Simulation summary

PBEsol ΔSCF on r2SCAN+rVV10 geometries predicts that a C atom (in CH3; bonded to 3 H, and to 3 Ru of the surface) of the adsorbed product of the step SiMe3* → SiMe2* + Me* (earlier: SiMe3(NMe2) dissociates at its bond to NMe2) on bare Ru(0001) (coverage 0.99 per nm²) (remark: not checked against measurements; the product may have lower forms) has a core-level C 1s binding-energy shift (relative to C bonded to 3 H and Si in gaseous SiMe3(NMe2), after adding the adsorbate-free surface's work function) of -0.29 eV.

PBEsol ΔSCF on r2SCAN+rVV10 geometries gives a C atom (in C4H4S; bonded to H and 2 C, and to Co of the surface; C-C 1.43 to 1.45 Å, C-surface Co 2.30 Å) of reacted thiophene (rearranged) on bare Co(0001) (coverage 1.19 per nm²) (remark: not checked against measurements; other products may be lower) a core-level C 1s binding-energy shift (relative to C bonded to H and 2 C in gaseous thiophene, after adding the adsorbate-free surface's work function) of -0.76 eV.